[r2SCAN] Ga2Al2BP5 in Cm: absorption edge at α = 10 μm⁻¹ = 3.446 eV, reflectance R at λ = 589 nm = 28.51 %, n at 589 nm = 3.290, imaginary part of the refractive index at 589 nm = 0.043, n at 193 nm = 1.702, imaginary part of the refractive index at 193 nm = 3.048
[PBEsol] GaIn2N3 in Cc: absorption edge at α = 10 μm⁻¹ = 1.954 eV, reflectance R at λ = 589 nm = 22.13 %, n at 589 nm = 2.665, imaginary part of the refractive index at 589 nm = 0.508, n at 193 nm = 2.115, imaginary part of the refractive index at 193 nm = 1.422
[PBEsol] Ca3SbBr3 in Pm-3m: absorption edge at α = 10 μm⁻¹ = 2.056 eV, reflectance R at λ = 589 nm = 23.90 %, n at 589 nm = 2.803, imaginary part of the refractive index at 589 nm = 0.520, n at 193 nm = 1.895, imaginary part of the refractive index at 193 nm = 1.214
[r2SCAN] Ir4BiSb3Se4 in R3: absorption edge at α = 10 μm⁻¹ = 1.766 eV, reflectance R at λ = 589 nm = 50.19 %, n at 589 nm = 5.481, imaginary part of the refractive index at 589 nm = 1.420, n at 193 nm = 1.780, imaginary part of the refractive index at 193 nm = 2.443